Task: estimate the PET-OMAD-S (machine-learned potential) result for trigonal TiSiC₂ (P3m1).
Answer: formation energy -0.1 eV per atom

Task: estimate the PBE result for orthorhombic TiTaSiGe (Pmmm) (ε_[100] = -2%, uniaxial).
Answer: longest distance from Ge to its first shell of neighbours 3.051 Å and mean transverse strain 0.760 %